Calculated properties

r²SCAN+rVV10 predicts that a freestanding HfO2 membrane with (001) faces and 4 cation layers, derived from the polar oIII polymorph (Pca2_1) (c is the polar axis, 2 O per 26 Å² exchanged for F on each surface (2 F per O), faces assigned from the as-cleaved polarization) (remark: not checked against measurements; the film left that phase as it relaxed, and what it became depends on the search) has an expansion (+) or contraction (−) of the 1–2 cation layer spacing relative to bulk (numbering starts at the face the polarization points toward) of 11.5 %, an expansion (+) or contraction (−) of the 2–3 cation layer spacing relative to bulk (numbering starts at the face the polarization points toward) of -8.0 % and an expansion (+) or contraction (−) of the 3–4 cation layer spacing relative to bulk (numbering starts at the face the polarization points toward) of 11.5 %.

r²SCAN+rVV10 predicts that a freestanding ZrO2 membrane with (011) faces and 8 cation layers, derived from the polar oIII polymorph (Pca2_1) (polar axis c, with 1 × (O added as a peroxide) on each face per 38 Å² cell, faces named by its polarization as cut) (remark: not checked against measurements; the film left that phase as it relaxed, and what it became depends on the search) has an expansion (+) or contraction (−) of the 1–2 cation layer spacing relative to bulk (numbering starts at the face the polarization points toward) of -35.5 %, an expansion (+) or contraction (−) of the 2–3 cation layer spacing relative to bulk (numbering starts at the face the polarization points toward) of 39.5 %, an expansion (+) or contraction (−) of the 3–4 cation layer spacing relative to bulk (numbering starts at the face the polarization points toward) of -28.4 %, an expansion (+) or contraction (−) of the 4–5 cation layer spacing relative to bulk (numbering starts at the face the polarization points toward) of 33.9 %, an expansion (+) or contraction (−) of the 5–6 cation layer spacing relative to bulk (numbering starts at the face the polarization points toward) of -28.4 % and an expansion (+) or contraction (−) of the 6–7 cation layer spacing relative to bulk (numbering starts at the face the polarization points toward) of 39.5 %.

r²SCAN+rVV10 gives a freestanding (110)-oriented tetragonal Hf0.5Zr0.5O2 (P42/nmc) thin film with a thickness of 7 cation layers (3.6 x 3.6 x 5.2 Å reference cell for hkl, interleaved Hf and Zr planes, uncovered surfaces) (remark: this method missed its lab check; the film left that phase as it relaxed, and what it became depends on the search) a Δd_1,2/d_bulk (cation layers counted from the higher-vacuum-level face) of 6.4 %, a Δd_2,3/d_bulk (cation layers counted from the higher-vacuum-level face) of 4.2 %, a Δd_3,4/d_bulk (cation layers counted from the higher-vacuum-level face) of 5.2 %, a Δd_4,5/d_bulk (cation layers counted from the higher-vacuum-level face) of 4.4 %, a Δd_5,6/d_bulk (cation layers counted from the higher-vacuum-level face) of 5.1 % and a Δd_6,7/d_bulk (cation layers counted from the higher-vacuum-level face) of 4.8 %.